Calculated properties

Calculations on Au3 Br1 S1 [Pmma, no. 51] with r2SCAN+rVV10 yield an E_f of -0.07 eV/atom.

Calculations on K1 O1 Rb1 [R-3m, no. 166] with r2SCAN+rVV10 yield a volume per atom of 24.8 Å3/atom.

With r2SCAN+rVV10, we obtain for Ca3 Mn2 P4 Zn1 [P3m1, no. 156] a net magnetic moment μ of 0.00 Bohr magnetons per atom.

Calculations on Sb2 Se3 [I-43d, no. 220] with HSE06 yield a calculated band gap E_g of 2.24 eV. In experiments on Sb2 Se3 (Pnma), the band gap is 1.2 eV (300 K).

With r²SCAN, we obtain for Li3Fe4Se4 [Cmm2] a density ρ of 4.75 g/cm^3, an energy above the convex hull of competing phases of 240 meV per atom, an E_coh of 3.58 eV/atom and a N(E_F) of 0.11 per eV per atom.

With r²SCAN, we obtain for AuAlS2 [P63/mmc] an E_f of -0.86 eV/atom.

Calculations on Ca2 Cu1 Mn1 O5 [Pmmm, no. 47] with r2SCAN+U yield a density ρ of 4.51 g/cm^3 and an energy above the convex hull of competing phases of 86 meV per atom.

Calculations on HfVAl [R-3m] with r²SCAN yield a density ρ of 8.33 g/cm^3, an E_coh of 5.17 eV/atom and a N(E_F) of 0.77 per eV per atom.

Calculations on inverse spinel NiFe2O4 [Imma] with PBE+U yield a volume per atom of 10.8 Å3/atom.

With r2SCAN+rVV10, we obtain for Cl6 Si1 Tl2 [Fm-3m, no. 225] an E_f of -1.34 eV/atom.

With G₀W₀@HSE06, we obtain for Co1 H5 Mg2 [I4mm, no. 107] (start: HSE06) a minimum direct energy gap E_g from HSE06-based G₀W₀ of 2.87 eV and a G0W0 offset of the lowest direct gap above the band gap (HSE06 starting point) of 1.39 eV.

Calculations on Th2Ta3O11 [Cm] with r²SCAN (remark: the magnetic order is undecided) yield a maximum local magnetic moment of 0.28 μB, a μ_0M_s of 0.05 T and an E(lowest non-FM order) − E(FM) of 1 meV per magnetic atom.